Simulation summary

Q: What does DFT (PBEsol) give for a 2D sheet of Mo₂S₃Se (-2.4% equibiaxial in-plane strain) (remark: doubtful)?
A: The ionization energy is 5.87 eV.

Task: estimate the DFT (PBE) result for a sheet of BiSbSeTe2 (+1.5% biaxial strain in its plane) (remark: doubtful).
Answer: ionization energy 5.38 eV